formula; symmetry; system; theory; remark; result
In2Si2Te5S; -; atomically thin sheet; vdW-DF3-opt2; doubtful; ionization potential (IP) 5.51 eV
Au4Ag5In; C2/m; (100) surface plane, 14.5 Å thick layer; HSE12; doubtful: it includes the strain energy of another functional's geometry; surface energy per unit area 0.98 J/m^2